Computed values

ScHfB4 (space group P6/mmm) by DFT-r2SCAN → a-axis plasma energy 5.5 eV, c-axis plasma frequency 5.4 eV